Calculated properties

Formula & Space group & Method & Result \\
\hline
tetragonal Ca$_2$Ni$_3$RhSn$_4$ & P-4m2 & DFT-r2SCAN & site-resolved magnetic moment (Rh) 0.13 μB \\
tetragonal CeZnSbO & P4/nmm & DFT-r2SCAN & site-resolved magnetic moment (Ce) 0.93 μB \\
cubic MnCr$_2$Te$_4$ & Fd-3m & r2SCAN+rVV10 & site-resolved magnetic moment (Mn) 4.28 μB; site-resolved magnetic moment (Cr) 3.27 μB; site-resolved magnetic moment (Te) -0.13 μB \\
tetragonal LaCrFeC$_2$ & I-4m2 & DFT-r2SCAN & site-resolved magnetic moment (La) -0.10 μB; site-resolved magnetic moment (Cr) 1.27 μB; site-resolved magnetic moment (Fe) 1.56 μB; site-resolved magnetic moment (C) -0.11 μB \\
monoclinic neptunium(IV) chloride & C2/m & r2SCAN+rVV10 & site-resolved magnetic moment (Np) 2.81 μB \\
cubic ordered Zr$_{0.5}$Ti$_{0.5}$Ta & F-43m & DFT-r2SCAN & site-resolved magnetic moment (Zr) 0.17 μB; site-resolved magnetic moment (Ti) 1.14 μB \\
tetragonal V$_2$MoSn & P4/mmm & DFT-r2SCAN & site-resolved magnetic moment (V) 0.40 μB; site-resolved magnetic moment (Mo) -0.19 μB \\
monoclinic Rb$_3$Pa$_2$UN$_6$ & C2/m & DFT-r2SCAN & site-resolved magnetic moment (U) 0.93 μB \\
orthorhombic La$_2$U$_2$Se$_9$ & Pmma & r2SCAN+rVV10 & site-resolved magnetic moment (U) 2.00 μB \\
NaMgZn2F8 & C2/m & DFT-r2SCAN & site-resolved magnetic moment (Zn) 0.17 μB \\
triclinic Rb$_4$CoSi$_2$O$_7$ & P-1 & r2SCAN+U & site-resolved magnetic moment (Co) 2.54 μB \\
orthorhombic Na$_2$FeTcF$_8$ & Cmmm & r2SCAN+U & site-resolved magnetic moment (Fe) 3.33 μB; site-resolved magnetic moment (Tc) -1.72 μB \\
C10H22CoN4O16P4 & P-1 & r2SCAN+U+rVV10 & site-resolved magnetic moment (Co) 2.64 μB \\
PaP2O6F2 & P-3m1 & r2SCAN+rVV10 & site-resolved magnetic moment (Pa) 0.81 μB \\
Ba6Ag2Ga & Fmmm & r2SCAN+rVV10 & site-resolved magnetic moment (Ga) 0.09 μB \\
Mn5Si & Cmmm & DFT-r2SCAN & site-resolved magnetic moment (Si) -0.05 μB \\
monoclinic K$_2$NaAs$_2$ & C2/c & r2SCAN+rVV10 & site-resolved magnetic moment (As) 0.17 μB \\
monoclinic Sr$_3$Ce$_2$UN$_6$ & C2/m & DFT-r2SCAN & site-resolved magnetic moment (Ce) 0.47 μB; site-resolved magnetic moment (U) -0.90 μB \\
monoclinic VPd$_8$Pt$_2$ & C2/m & DFT-r2SCAN & site-resolved magnetic moment (V) 1.25 μB; site-resolved magnetic moment (Pt) -0.16 μB \\
monoclinic C$_6$H$_{16}$Cl$_2$CuN$_8$O$_2$S$_2$ & P2$_1$/c & r2SCAN+rVV10 & site-resolved magnetic moment (Cu) 0.57 μB; site-resolved magnetic moment (S) 0.05 μB \\
triclinic CsLi$_2$Cu$_2$Br$_6$ & P-1 & r2SCAN+rVV10 & site-resolved magnetic moment (Cu) 0.31 μB \\
rhombohedral La$_2$MgN & R3m & r2SCAN+rVV10 & site-resolved magnetic moment (Mg) 0.05 μB \\
Ra2CuCl6 & P21/c & r2SCAN+rVV10 & site-resolved magnetic moment (Cu) 0.59 μB \\
triclinic NiPt$_{12}$O$_{16}$ & P-1 & r2SCAN+U & site-resolved magnetic moment (Ni) 1.68 μB \\